In2CdF4 (space group I4/mmm) was studied in CHGNet 0.3.0 (machine-learned potential), where its wavenumber of the lowest-lying optical phonon at the Brillouin zone centre (negative if imaginary) equals -60.07 cm-1. Within PBE+D3(BJ), Ba4Zn2AsPBi2 (space group Cm) (biaxial ε_∥ = +3%, (001) plane) (remark: doubtful: the gap is so narrow that the bands may be inverted) is found to have a m_e* of 0.81 mₑ.